{"formula": "calcium peroxide (001) covered by calcium hydride iodide (001)", "xc": "r2SCAN+rVV10", "ideal work of separation (W_sep) [J/m^2]": 0.252, "shortest interatomic distance across the interface [Å]": 3.07, "interface dipole [eV]": 0.148}
{"formula": "silver (100)/cubic copper(I) iodide (110) stack", "xc": "r2SCAN+rVV10 with HSE06 band edges", "remark": "this method failed a lab check: a barrier's change between two metals on one substrate", "φ_Bn [eV]": 1.59, "φ_Bp [eV]": 0.967}
{"formula": "scandium vanadate (110) covered by V2MoO8 (010)", "xc": "r2SCAN+rVV10", "ideal work of separation (W_sep) [J/m^2]": 0.606, "shortest interatomic distance across the interface [Å]": 1.95, "interface dipole [eV]": 0.590}
{"formula": "monoclinic alumina (100) covered by strontium hafnate (010)", "xc": "r2SCAN+rVV10", "ideal work of separation (W_sep) [J/m^2]": 2.13, "shortest interatomic distance across the interface [Å]": 1.92, "interface dipole [eV]": -1.07}